Relaxed structures from a DFT study of these cases:
- the reaction Ti(tfac)3* + Htfac(g) → Ti(tfac)4* + H* (on O) (tfac = trifluoroacetylacetonate) at a top Ti atom (originally bonded to 5 O) on bare rutile TiO2(110)
- the reaction Ti(tfac)4* + 4 H* (on O) → Ti vacancy holding 4 H + Ti(tfac)4(g) (tfac = trifluoroacetylacetonate) at a top Ti atom (originally bonded to 5 O) on bare rutile TiO2(110)
- the reaction Ti* + 4 Htfac(g) → Ti vacancy holding 4 H + Ti(tfac)4(g) (tfac = trifluoroacetylacetonate) at a top Ti atom (originally bonded to 5 O) on bare rutile TiO2(110)
- the etch reaction TiO2(s) + 4 Htfac(g) → Ti(tfac)4(g) + 2 H2O(g) (tfac = trifluoroacetylacetonate) of bulk TiO2 (P42/mnm)
- a top Ti atom (originally bonded to 5 O) carrying 3 tfac (the surface has 3 H on its O atoms; tfac = trifluoroacetylacetonate) on bare rutile TiO2(110)
- a top Ti atom (originally bonded to 5 O) carrying 4 tfac (the surface has 4 H on its O atoms; tfac = trifluoroacetylacetonate) on bare rutile TiO2(110)

They can include metastable forms and reference structures, such as a clean host or a free molecule. Learned potentials proposed many of the starting structures, and made any amorphous part.

A slab (C20F12H32O86Ti36), relaxed in r2SCAN+rVV10 with the first 54 atoms held:
186
Lattice="10.9719 0 0 3.3121 10.4601 0 0 0 30" pbc="T T F"
H 0.693 0.504 6
H 3.074 2.247 6
H 5.455 3.991 6
H 7.835 5.734 6
H 10.216 7.477 6
H 12.597 9.221 6
H 6.201 1.511 6.433
O 2.484 1.582 6.391
O 4.865 3.325 6.391
H 8.581 3.255 6.433
H 10.962 4.998 6.433
O 7.245 5.068 6.391
H 2.371 6.741 6.433
O 9.626 6.812 6.391
H 4.751 8.485 6.433
O 12.007 8.555 6.391
H 7.132 10.228 6.433
O 3.415 10.299 6.391
O 6.676 0.872 7.001
O 9.057 2.615 7.001
O 11.438 4.358 7.001
O 2.846 6.102 7.001
O 5.227 7.845 7.001
O 7.608 9.588 7.001
Ti 0 0 8.27
Ti 5.486 0 8.27
O 9.032 0.152 8.27
O 4.321 1.591 8.27
Ti 2.381 1.743 8.27
Ti 7.867 1.743 8.27
O 11.413 1.895 8.27
O 6.701 3.335 8.27
Ti 4.761 3.487 8.27
Ti 10.247 3.487 8.27
O 2.821 3.639 8.27
O 9.082 5.078 8.27
Ti 1.656 5.23 8.27
Ti 7.142 5.23 8.27
O 5.202 5.382 8.27
O 11.463 6.821 8.27
Ti 4.037 6.973 8.27
Ti 9.523 6.973 8.27
O 7.583 7.125 8.27
O 2.871 8.565 8.27
Ti 6.417 8.717 8.27
Ti 11.903 8.717 8.27
O 9.963 8.869 8.27
O 5.252 10.308 8.27
O 6.676 0.872 9.538
O 9.057 2.615 9.538
O 11.438 4.358 9.538
O 2.846 6.102 9.538
O 5.227 7.845 9.538
O 7.608 9.588 9.538
O 2.384 1.747 10.302
O 4.796 3.48 10.306
O 7.146 5.212 10.314
O 9.525 6.949 10.284
O 11.933 8.715 10.284
O 3.345 10.455 10.301
Ti 10.694 7.876 11.41
O 8.637 0.713 11.523
Ti 1.164 0.914 11.543
O 4.75 1.009 11.54
Ti 3.553 2.685 11.473
O 2.41 4.196 11.542
O 9.505 4.51 11.537
O 4.797 5.939 11.528
Ti 8.263 6.1 11.499
O 11.884 6.258 11.523
O 7.194 7.687 11.514
O 3.303 7.999 11.534
O 9.559 9.416 11.502
Ti 7.594 9.616 11.534
O 5.69 9.735 11.543
Ti 13.111 9.662 11.519
Ti 6.665 0.89 11.608
O 11.024 2.46 11.563
Ti 9.038 2.651 11.61
O 7.123 2.758 11.553
Ti 5.91 4.375 11.607
Ti 2.82 6.138 11.611
Ti 5.211 7.853 11.572
Ti 11.417 4.391 11.664
O 2.438 1.713 12.837
O 4.756 3.488 12.849
O 9.547 6.977 12.811
O 11.897 8.708 12.804
O 3.315 10.453 12.832
O 7.157 5.236 12.874
O 6.713 0.808 13.496
O 9.047 2.649 13.499
O 11.423 4.409 13.534
O 2.829 6.118 13.491
O 5.275 7.8 13.472
O 7.647 9.565 13.518
H 2.904 1.245 13.556
Ti 9.499 7.03 14.607
Ti 11.904 8.744 14.607
Ti 6.393 8.676 14.69
Ti 5.472 0.077 14.763
O 4.445 1.554 14.764
H 1.335 2.171 14.757
Ti 4.587 3.4 14.788
Ti 7.081 5.152 14.809
O 2.861 8.571 14.829
O 5.233 10.149 14.76
Ti 3.492 10.411 14.786
O 9.026 0.123 14.876
Ti 8.031 1.746 14.861
O 11.376 1.909 14.851
O 6.757 3.373 14.929
O 2.876 3.773 14.948
O 5.193 5.358 14.911
Ti 3.921 6.891 14.872
O 7.63 7.181 14.883
O 9.991 8.877 14.932
Ti 10.232 3.573 14.978
O 9.079 5.164 14.99
Ti 12.59 5.21 14.971
O 11.427 6.892 14.964
O 9.106 2.577 16.034
O 6.683 0.914 16.094
O 11.441 4.35 16.097
O 2.802 6.198 16.055
O 5.251 7.793 16.05
O 7.563 9.62 16.218
H 6.168 1.557 16.615
H 5.762 7.179 16.606
O 3.548 10.378 16.835
O 4.877 2.992 16.921
O 6.99 5.607 16.913
F 12.163 9.147 17.224
H 10.22 5.934 17.383
H 3.482 5.142 17.688
H 7.592 3.111 17.834
H 2.409 3.781 17.8
H 8.988 4.129 17.886
H 11.499 7.013 17.864
O 8.99 8.125 17.954
Ti 7.529 9.484 18.014
C 14.091 10.351 18
C 4.424 3.257 18.058
C 7.16 5.176 18.077
C 3.31 4.22 18.246
C 10.634 6.463 18.242
C 12.612 9.949 18.216
F 8.521 0.573 18.262
C 8.008 3.984 18.34
O 2.731 0.243 18.429
O 6.242 8.016 18.408
O 5.463 0.466 18.455
C 9.632 7.41 18.803
H 10.975 5.74 18.98
C 0.484 0.248 19.168
C 5.006 2.658 19.229
C 6.48 5.782 19.181
C 5.984 7.056 19.216
C 1.851 0.475 19.334
C 5.54 1.408 19.324
H 3.128 4.431 19.299
H 8.108 3.783 19.403
F 12.437 9.266 19.355
F 3.74 7.535 19.657
H 10.855 0.314 20.064
H 4.986 3.253 20.134
H 6.335 5.168 20.057
O 7.766 9.17 20.144
C 9.414 7.467 20.18
C 4.923 7.368 20.281
H 2.715 2.012 20.495
C 2.32 1.005 20.65
C 6.286 1.112 20.64
F 10.281 10.433 20.592
C 8.474 8.324 20.739
H 9.975 6.81 20.828
F 7.167 2.099 20.914
H 3.137 0.394 21.028
F 5.177 8.485 20.972
F 4.768 6.372 21.168
H 1.515 1.048 21.379
F 5.446 1.054 21.69
C 8.218 8.183 22.25
F 7.504 7.056 22.473
F 7.524 9.205 22.742
F 9.361 8.077 22.942

A slab (C20F12H32O86Ti36), relaxed in r2SCAN+rVV10 with the first 54 atoms held:
186
Lattice="10.9719 0 0 3.3121 10.4601 0 0 0 30" pbc="T T F"
H 0.693 0.504 6
H 3.074 2.247 6
H 5.455 3.991 6
H 7.835 5.734 6
H 10.216 7.477 6
H 12.597 9.221 6
H 6.201 1.511 6.433
O 2.484 1.582 6.391
O 4.865 3.325 6.391
H 8.581 3.255 6.433
H 10.962 4.998 6.433
O 7.245 5.068 6.391
H 2.371 6.741 6.433
O 9.626 6.812 6.391
H 4.751 8.485 6.433
O 12.007 8.555 6.391
H 7.132 10.228 6.433
O 3.415 10.299 6.391
O 6.676 0.872 7.001
O 9.057 2.615 7.001
O 11.438 4.358 7.001
O 2.846 6.102 7.001
O 5.227 7.845 7.001
O 7.608 9.588 7.001
Ti 0 0 8.27
Ti 5.486 0 8.27
O 9.032 0.152 8.27
O 4.321 1.591 8.27
Ti 2.381 1.743 8.27
Ti 7.867 1.743 8.27
O 11.413 1.895 8.27
O 6.701 3.335 8.27
Ti 4.761 3.487 8.27
Ti 10.247 3.487 8.27
O 2.821 3.639 8.27
O 9.082 5.078 8.27
Ti 1.656 5.23 8.27
Ti 7.142 5.23 8.27
O 5.202 5.382 8.27
O 11.463 6.821 8.27
Ti 4.037 6.973 8.27
Ti 9.523 6.973 8.27
O 7.583 7.125 8.27
O 2.871 8.565 8.27
Ti 6.417 8.717 8.27
Ti 11.903 8.717 8.27
O 9.963 8.869 8.27
O 5.252 10.308 8.27
O 6.676 0.872 9.538
O 9.057 2.615 9.538
O 11.438 4.358 9.538
O 2.846 6.102 9.538
O 5.227 7.845 9.538
O 7.608 9.588 9.538
O 2.384 1.747 10.302
O 4.796 3.48 10.307
O 7.145 5.212 10.314
O 9.525 6.949 10.285
O 11.932 8.715 10.285
O 3.345 10.455 10.301
Ti 10.694 7.877 11.41
O 8.637 0.713 11.523
Ti 1.163 0.914 11.544
O 4.749 1.009 11.54
Ti 3.553 2.685 11.472
O 2.41 4.196 11.542
O 9.504 4.51 11.536
O 4.798 5.939 11.527
Ti 8.263 6.099 11.498
O 11.883 6.258 11.523
O 7.194 7.687 11.514
O 3.302 7.999 11.534
O 9.559 9.417 11.502
Ti 7.59 9.616 11.532
O 5.69 9.736 11.543
Ti 13.113 9.66 11.518
Ti 6.665 0.888 11.607
O 11.024 2.46 11.562
Ti 9.037 2.65 11.609
O 7.123 2.758 11.552
Ti 5.911 4.374 11.608
Ti 2.819 6.136 11.61
Ti 5.211 7.85 11.573
Ti 11.415 4.391 11.663
O 2.438 1.713 12.837
O 4.756 3.488 12.849
O 9.546 6.977 12.811
O 11.897 8.709 12.804
O 3.315 10.453 12.832
O 7.157 5.236 12.874
O 6.713 0.808 13.497
O 9.046 2.649 13.499
O 11.423 4.41 13.534
O 2.829 6.119 13.491
O 5.274 7.8 13.472
O 7.647 9.565 13.519
H 2.904 1.245 13.556
Ti 9.498 7.03 14.607
Ti 11.904 8.744 14.607
Ti 6.393 8.677 14.69
Ti 5.472 0.077 14.761
O 4.444 1.554 14.765
H 1.335 2.171 14.754
Ti 4.586 3.4 14.788
Ti 7.081 5.152 14.809
O 2.86 8.571 14.829
O 5.232 10.149 14.76
Ti 3.491 10.411 14.785
O 9.025 0.123 14.877
Ti 8.03 1.746 14.86
O 11.375 1.91 14.851
O 6.756 3.373 14.929
O 2.875 3.773 14.947
O 5.193 5.359 14.911
Ti 3.921 6.891 14.871
O 7.629 7.181 14.883
O 9.99 8.877 14.932
Ti 10.231 3.573 14.977
O 9.078 5.165 14.991
Ti 12.589 5.21 14.97
O 11.426 6.892 14.964
O 9.106 2.577 16.034
O 6.682 0.914 16.094
O 11.441 4.35 16.097
O 2.802 6.198 16.054
O 5.251 7.794 16.051
O 7.562 9.62 16.219
H 6.167 1.557 16.614
H 5.761 7.179 16.605
O 3.547 10.379 16.835
O 4.875 2.993 16.921
O 6.989 5.607 16.913
F 12.164 9.143 17.223
H 10.215 5.932 17.381
H 3.478 5.141 17.688
H 7.588 3.11 17.83
H 2.406 3.78 17.798
H 8.985 4.126 17.887
H 11.496 7.009 17.862
O 8.989 8.125 17.953
Ti 7.528 9.484 18.014
C 14.091 10.35 18
C 4.421 3.257 18.058
C 7.158 5.175 18.076
C 3.307 4.219 18.245
C 10.63 6.461 18.24
C 12.611 9.946 18.215
F 8.519 0.57 18.259
C 8.004 3.981 18.339
O 2.729 0.242 18.429
O 6.241 8.016 18.409
O 5.461 0.467 18.455
C 9.63 7.409 18.802
H 10.972 5.737 18.978
C 0.483 0.246 19.168
C 5.003 2.658 19.229
C 6.478 5.781 19.181
C 5.984 7.056 19.217
C 1.849 0.475 19.334
C 5.537 1.409 19.324
H 3.123 4.429 19.298
H 8.102 3.778 19.402
F 12.436 9.264 19.355
F 3.74 7.534 19.661
H 10.853 0.312 20.064
H 4.983 3.254 20.134
H 6.333 5.166 20.057
O 7.767 9.17 20.144
C 9.413 7.466 20.179
C 4.924 7.368 20.283
H 2.711 2.013 20.495
C 2.318 1.005 20.65
C 6.283 1.113 20.64
F 10.281 10.435 20.591
C 8.475 8.324 20.738
H 9.973 6.808 20.827
F 7.163 2.101 20.916
H 3.137 0.395 21.028
F 5.179 8.485 20.973
F 4.77 6.373 21.17
H 1.513 1.046 21.38
F 5.444 1.052 21.69
C 8.222 8.185 22.25
F 7.519 7.053 22.478
F 7.52 9.203 22.741
F 9.368 8.092 22.941

A slab (C20F12H32O86Ti36), relaxed in r2SCAN+rVV10 with the first 54 atoms held:
186
Lattice="10.9719 0 0 3.3121 10.4601 0 0 0 30" pbc="T T F"
H 0.693 0.504 6
H 3.074 2.247 6
H 5.455 3.991 6
H 7.835 5.734 6
H 10.216 7.477 6
H 12.597 9.221 6
H 6.201 1.511 6.433
O 2.484 1.582 6.391
O 4.865 3.325 6.391
H 8.581 3.255 6.433
H 10.962 4.998 6.433
O 7.245 5.068 6.391
H 2.371 6.741 6.433
O 9.626 6.812 6.391
H 4.751 8.485 6.433
O 12.007 8.555 6.391
H 7.132 10.228 6.433
O 3.415 10.299 6.391
O 6.676 0.872 7.001
O 9.057 2.615 7.001
O 11.438 4.358 7.001
O 2.846 6.102 7.001
O 5.227 7.845 7.001
O 7.608 9.588 7.001
Ti 0 0 8.27
Ti 5.486 0 8.27
O 9.032 0.152 8.27
O 4.321 1.591 8.27
Ti 2.381 1.743 8.27
Ti 7.867 1.743 8.27
O 11.413 1.895 8.27
O 6.701 3.335 8.27
Ti 4.761 3.487 8.27
Ti 10.247 3.487 8.27
O 2.821 3.639 8.27
O 9.082 5.078 8.27
Ti 1.656 5.23 8.27
Ti 7.142 5.23 8.27
O 5.202 5.382 8.27
O 11.463 6.821 8.27
Ti 4.037 6.973 8.27
Ti 9.523 6.973 8.27
O 7.583 7.125 8.27
O 2.871 8.565 8.27
Ti 6.417 8.717 8.27
Ti 11.903 8.717 8.27
O 9.963 8.869 8.27
O 5.252 10.308 8.27
O 6.676 0.872 9.538
O 9.057 2.615 9.538
O 11.438 4.358 9.538
O 2.846 6.102 9.538
O 5.227 7.845 9.538
O 7.608 9.588 9.538
O 2.397 1.736 10.265
O 4.797 3.482 10.271
O 7.182 5.236 10.319
O 9.527 6.955 10.325
O 11.898 8.69 10.283
O 3.333 10.452 10.268
Ti 5.971 4.333 11.415
Ti 13.115 9.595 11.369
O 8.635 0.704 11.516
O 4.765 1.021 11.549
O 11.009 2.457 11.534
Ti 3.503 2.588 11.539
O 2.42 4.209 11.528
O 4.805 5.945 11.532
O 11.886 6.249 11.549
Ti 10.667 7.783 11.497
O 3.308 8.001 11.527
O 5.682 9.729 11.536
Ti 1.291 0.888 11.578
Ti 6.658 0.864 11.562
Ti 9.075 2.574 11.638
O 7.126 2.756 11.553
Ti 11.425 4.338 11.565
O 9.511 4.506 11.564
Ti 2.84 6.098 11.627
O 7.195 7.687 11.557
Ti 5.223 7.808 11.58
O 9.56 9.425 11.554
Ti 7.616 9.566 11.611
Ti 8.316 6.066 11.664
O 2.409 1.733 12.757
O 4.763 3.507 12.779
O 11.942 8.719 12.806
O 3.314 10.449 12.796
O 7.156 5.216 12.896
O 9.555 6.963 12.896
O 6.738 0.836 13.523
O 9.066 2.589 13.527
O 11.451 4.341 13.515
O 2.859 6.134 13.509
O 5.249 7.838 13.515
O 7.588 9.599 13.544
H 3.523 1.354 14.43
Ti 4.669 3.504 14.564
Ti 11.927 8.666 14.578
Ti 3.398 10.397 14.588
Ti 6.343 8.761 14.728
O 4.397 1.575 14.805
Ti 7.875 1.643 14.827
Ti 10.285 3.611 14.838
Ti 7.093 5.165 14.847
O 6.699 3.344 14.931
O 2.937 3.752 14.905
O 9.074 5.088 14.931
Ti 1.699 5.168 14.934
O 5.205 5.343 14.878
Ti 3.951 6.91 14.943
O 11.495 6.88 14.926
Ti 9.465 7.005 14.859
O 7.635 7.148 14.865
O 2.857 8.585 14.942
O 10.015 8.882 14.865
O 5.15 10.17 14.936
O 9.076 0.127 15.007
Ti 8.894 10.449 14.952
O 11.3 1.834 15.066
H 1.275 2.046 15.079
O 6.675 0.889 16.033
O 11.473 4.302 16.019
O 9.051 2.646 16.146
O 2.849 6.13 16.082
O 5.277 7.75 16.068
O 7.574 9.611 16.159
H 9.545 2.023 16.691
O 7.1 5.423 16.922
O 9.598 7.162 16.917
H 4.726 3.776 17.131
H 5.197 7.631 17.05
H 6.824 2.883 17.399
H 2.995 3.875 17.423
H 0.72 1.491 17.606
O 4.047 1.362 17.776
H 9.891 4.817 17.842
C 3.962 3.718 17.908
O 5.409 9.808 17.93
C 10.177 6.926 17.998
Ti 7.31 9.829 17.978
C 7.159 4.918 18.066
H 11.541 5.326 18.168
C 7.137 3.434 18.279
O 9.218 9.809 18.325
C 10.493 5.524 18.406
C 3.976 2.373 18.547
H 8.152 3.114 18.531
O 4.639 7.112 18.519
C 0.626 1.07 18.612
H 4.133 4.527 18.616
O 7.317 7.968 18.595
C 4.33 10.086 18.588
C 10.603 7.954 18.904
H 10.591 1.209 18.999
C 10.154 9.244 18.978
H 6.514 3.183 19.14
H 1.324 1.624 19.246
F 8.309 0.597 19.283
C 7.278 5.679 19.268
C 3.898 7.748 19.27
C 3.594 9.134 19.262
H 10.361 5.399 19.482
C 7.333 7.036 19.464
H 11.298 7.642 19.671
F 2.276 6.078 19.76
C 3.845 2.274 19.94
H 13.754 9.48 19.883
C 10.821 10.201 19.97
O 7.033 10.377 19.953
H 7.306 5.085 20.169
C 3.205 6.873 20.342
C 3.694 1.033 20.535
H 3.795 3.173 20.535
F 6.61 0.485 20.619
F 4.097 6.063 20.928
C 7.381 7.497 20.936
F 11.585 9.59 20.881
F 8.399 8.346 21.141
F 2.585 7.571 21.3
F 6.237 8.118 21.26
F 7.54 6.484 21.8
C 3.384 0.945 22.034
F 2.138 0.466 22.199
F 3.446 2.139 22.639
F 4.23 0.122 22.655

A slab (C20F12H32O86Ti36), relaxed in r2SCAN+rVV10 with the first 54 atoms held:
186
Lattice="10.9719 0 0 3.3121 10.4601 0 0 0 30" pbc="T T F"
H 0.693 0.504 6
H 3.074 2.247 6
H 5.455 3.991 6
H 7.835 5.734 6
H 10.216 7.477 6
H 12.597 9.221 6
H 6.201 1.511 6.433
O 2.484 1.582 6.391
O 4.865 3.325 6.391
H 8.581 3.255 6.433
H 10.962 4.998 6.433
O 7.245 5.068 6.391
H 2.371 6.741 6.433
O 9.626 6.812 6.391
H 4.751 8.485 6.433
O 12.007 8.555 6.391
H 7.132 10.228 6.433
O 3.415 10.299 6.391
O 6.676 0.872 7.001
O 9.057 2.615 7.001
O 11.438 4.358 7.001
O 2.846 6.102 7.001
O 5.227 7.845 7.001
O 7.608 9.588 7.001
Ti 0 0 8.27
Ti 5.486 0 8.27
O 9.032 0.152 8.27
O 4.321 1.591 8.27
Ti 2.381 1.743 8.27
Ti 7.867 1.743 8.27
O 11.413 1.895 8.27
O 6.701 3.335 8.27
Ti 4.761 3.487 8.27
Ti 10.247 3.487 8.27
O 2.821 3.639 8.27
O 9.082 5.078 8.27
Ti 1.656 5.23 8.27
Ti 7.142 5.23 8.27
O 5.202 5.382 8.27
O 11.463 6.821 8.27
Ti 4.037 6.973 8.27
Ti 9.523 6.973 8.27
O 7.583 7.125 8.27
O 2.871 8.565 8.27
Ti 6.417 8.717 8.27
Ti 11.903 8.717 8.27
O 9.963 8.869 8.27
O 5.252 10.308 8.27
O 6.676 0.872 9.538
O 9.057 2.615 9.538
O 11.438 4.358 9.538
O 2.846 6.102 9.538
O 5.227 7.845 9.538
O 7.608 9.588 9.538
O 2.409 1.727 10.284
O 4.792 3.477 10.294
O 7.15 5.209 10.307
O 9.531 6.95 10.288
O 11.933 8.709 10.28
O 3.335 10.45 10.28
Ti 10.731 7.823 11.41
O 8.64 0.713 11.522
O 11.004 2.463 11.54
O 7.127 2.749 11.549
O 2.415 4.207 11.535
Ti 5.897 4.274 11.52
O 9.514 4.513 11.537
O 4.801 5.937 11.525
Ti 8.281 6.033 11.519
O 11.888 6.253 11.532
O 7.202 7.684 11.517
O 3.31 7.992 11.537
O 9.568 9.419 11.507
Ti 13.181 9.629 11.468
Ti 6.668 0.842 11.554
Ti 1.28 0.894 11.615
O 4.768 1.005 11.563
Ti 3.515 2.563 11.613
Ti 9.067 2.588 11.578
Ti 11.434 4.336 11.594
Ti 2.839 6.075 11.612
Ti 5.216 7.796 11.554
Ti 7.607 9.555 11.554
O 5.699 9.723 11.557
O 2.385 1.748 12.778
O 9.548 6.981 12.82
O 11.9 8.709 12.809
O 3.319 10.436 12.834
O 4.774 3.492 12.862
O 7.176 5.235 12.879
O 6.744 0.799 13.513
O 9.053 2.644 13.5
O 11.446 4.386 13.527
O 2.849 6.103 13.508
O 5.279 7.776 13.48
O 7.67 9.543 13.539
Ti 9.507 7.045 14.611
Ti 11.915 8.732 14.593
Ti 7.95 1.677 14.69
H 1.353 2.101 14.726
Ti 6.385 8.664 14.674
Ti 3.495 10.399 14.749
Ti 5.425 0.059 14.837
O 4.514 1.566 14.811
O 11.378 1.896 14.844
Ti 4.6 3.414 14.786
Ti 7.106 5.145 14.772
O 2.872 8.558 14.847
O 5.228 10.107 14.804
O 9.045 0.134 14.895
O 6.827 3.35 14.937
Ti 10.302 3.634 14.871
O 5.218 5.338 14.923
Ti 3.946 6.894 14.88
O 7.648 7.158 14.898
O 10.01 8.866 14.947
O 2.89 3.761 14.958
O 9.105 5.135 14.985
Ti 1.664 5.221 14.97
O 11.448 6.879 14.953
O 6.729 0.9 16.096
O 9.15 2.536 16.089
O 11.452 4.333 16.071
O 2.826 6.187 16.068
O 5.285 7.763 16.066
O 7.583 9.618 16.238
H 6.239 1.58 16.592
H 9.662 1.884 16.581
H 5.81 7.123 16.581
O 4.909 3.012 16.938
O 7 5.618 16.922
O 3.535 10.438 16.859
F 12.234 9.036 17.238
H 10.183 5.903 17.367
H 3.466 5.122 17.724
H 2.415 3.74 17.789
H 7.562 3.115 17.881
H 8.973 4.119 17.857
H 11.486 6.949 17.855
O 8.991 8.103 17.964
Ti 7.541 9.471 18.042
C 14.12 10.289 18.031
C 4.435 3.248 18.07
C 7.162 5.186 18.083
F 8.548 0.476 18.232
C 10.611 6.414 18.23
C 12.65 9.849 18.23
C 3.3 4.186 18.26
C 8.01 3.993 18.35
O 6.24 8.027 18.445
O 2.754 0.245 18.459
O 5.478 0.451 18.464
C 9.631 7.376 18.805
H 10.94 5.677 18.961
C 0.516 0.142 19.21
C 5.018 2.643 19.241
C 6.476 5.782 19.191
C 5.987 7.056 19.244
C 5.556 1.395 19.333
H 3.097 4.372 19.313
C 1.872 0.43 19.371
H 8.141 3.818 19.415
F 12.445 9.19 19.375
F 3.746 7.518 19.733
H 10.896 0.138 20.115
H 5.002 3.237 20.148
H 6.329 5.158 20.06
C 9.43 7.437 20.184
O 7.798 9.156 20.163
C 4.943 7.354 20.329
H 2.703 1.981 20.533
C 6.311 1.101 20.643
F 10.306 10.42 20.592
C 2.329 0.966 20.688
H 9.989 6.774 20.827
C 8.505 8.304 20.751
F 7.198 2.086 20.909
F 5.206 8.466 21.025
H 3.161 0.372 21.064
F 4.81 6.351 21.213
H 1.524 0.989 21.419
F 5.482 1.046 21.702
C 8.265 8.168 22.265
F 7.555 7.042 22.5
F 7.576 9.192 22.762
F 9.417 8.064 22.944
